AgIn3As2S2 [P-4m2] by PBEsol => heat of formation -0.3 eV per atom